Q: What does r2SCAN+U give for CrCdF6 (R-3)?
A: The bulk/shear modulus ratio is 1.34, the v_l is 3.30 km/s, the shear wave velocity is 2.02 km/s, the average sound velocity is 2.23 km/s, the Debye temp. is 280 K and the minimum phonon thermal conductivity is 0.73 W/(m·K).

Q: What does r2SCAN+rVV10 give for AuPdTe4 (P2/m) (remark: metallic, and in good metals electrons carry most of the heat)?
A: The bulk/shear modulus ratio is 1.42, the v_l is 2.99 km/s, the shear wave velocity is 1.80 km/s, the average sound velocity is 1.99 km/s, the Debye temp. is 200 K and the minimum phonon thermal conductivity is 0.42 W/(m·K).

Task: estimate the DFT (r2SCAN) result for CaIn2F6 (C2/c).
Answer: bulk/shear modulus ratio 2.57, v_l 4.64 km/s, shear wave velocity 2.35 km/s, average sound velocity 2.63 km/s, Debye temp. 323 K and minimum phonon thermal conductivity 0.88 W/(m·K)

Task: estimate the DFT (r2SCAN) result for Zn8Ru3Y3 (Immm) (remark: metallic, and in good metals electrons carry most of the heat).
Answer: bulk/shear modulus ratio 2.23, v_l 4.65 km/s, shear wave velocity 2.47 km/s, average sound velocity 2.76 km/s, Debye temp. 318 K and minimum phonon thermal conductivity 0.80 W/(m·K)